Computed values

With GGA-PBEsol, we obtain for randomly located fluorine interstitial defects (F_i) in ScAl₃ (Pm3̄m, no. 221) (5.8 per 100 lattice sites) (remark: the interstitials may not be on their most stable site) a minimum interatomic distance r_min for F-F pairs of 2.25 Å, a minimum F–Sc nearest-neighbor distance of 2.21 Å, a minimum F–Al nearest-neighbor distance of 1.83 Å, a minimum interatomic distance r_min for Sc-Sc pairs of 3.98 Å, a minimum Sc–Al nearest-neighbor distance of 2.68 Å and a minimum interatomic distance r_min for Al-Al pairs of 2.60 Å.